Simulation summary

Compound & Symmetry & Functional & Remark & Compression modulus [GPa] \\
\hline
Co3Pt2NiSi3 & P3m1 & SevenNet-0 (machine-learned potential) & - & 184 \\
BaPdO$_3$ & No. 186 & BLYP & - & 64 \\
TiAu2Zn2 & Cmcm & PET-MAD-S 1.6 (machine-learned potential) & - & 127 \\
MnP-type MoAs & Pnma & r²SCAN & - & 179 \\
BaMg$_2$P$_2$O$_8$ & No. 148 & HISS+SOC & - & 76 \\
Mn(dca)2 & P4$_2$/mnm & PBEsol & not the ground state & 30 \\
Sc$_2$ZrNiCu$_2$Al$_2$Ga & No. 38 & PBEsol & - & 120 \\
CdGa$_4$O$_7$ & No. 15 & GFN1-xTB (tight binding) & - & 47 \\
Zr$_3$Ti$_3$Sn$_2$Si & No. 189 & PET-MAD-S 1.6 (machine-learned potential) & - & 98 \\
Y4SiSeS2 & P2/m & PBEsol & - & 87 \\
Sc$_6$Ru$_4$Ir & No. 44 & r²SCAN & - & 128 \\
HfZrTi$_2$Ni$_4$Si$_4$ & No. 8 & SevenNet-l3i5 (machine-learned potential) & doubtful: it relaxed to a cell whose proportions differ from the given one's by over 8% & 164 \\
Cu$_2$HfSSe$_2$ & No. 12 & PBEsol & - & 58 \\
Sn$_3$Ge$_2$Si & No. 119 & PET-OMat-S (machine-learned potential) & - & 47 \\
MnNi$_3$Te$_2$Se$_2$ & No. 35 & MACE-MPA-0 (machine-learned potential) & - & 44 \\
WTi$_2$VC$_4$ & No. 160 & PBEsol & - & 310 \\
Ba$_2$Cu$_2$BiS$_5$ & No. 12 & PBEsol & - & 56 \\
RuCo$_4$Al$_4$Si & No. 38 & PET-OMat-S (machine-learned potential) & - & 188 \\
Mo5B2As & I4/mcm & PBEsol & - & 279 \\
SnSi$_3$C & No. 160 & PET-OMat-S (machine-learned potential) & - & 84 \\
Al$_2$B$_4$AsP$_3$Sb$_2$ & No. 8 & r²SCAN & - & 105 \\
Fe$_2$Co$_3$Ni$_4$ & No. 12 & PBEsol & - & 226 \\
Pt$_2$Au$_2$Mg$_3$Ag & No. 166 & MACE-MPA-0 (machine-learned potential) & - & 99 \\
Bi$_5$Se$_8$ & No. 216 & LDA & - & 32 \\
Mg$_7$Zn$_2$Al$_2$ & No. 12 & PBEsol & - & 49 \\
ordered In$_{0.8}$Al$_{0.2}$N & No. 119 & PBEsol & - & 147 \\
Zr3MoV2Si3 & Amm2 & PET-OMat-S (machine-learned potential) & - & 155 \\
AgAl$_6$ & No. 166 & PBEsol & - & 89 \\
SrInAlTe4 & P4/nbm & PET-OMat-S (machine-learned potential) & - & 21 \\
Ta$_2$Mo$_9$ & No. 2 & EAM (force field) & - & 249 \\
Pd$_7$Ag$_2$ & No. 162 & EAM (force field) & - & 171 \\
Sc$_6$In$_2$N & No. 225 & PET-MAD-S 1.6 (machine-learned potential) & - & 75 \\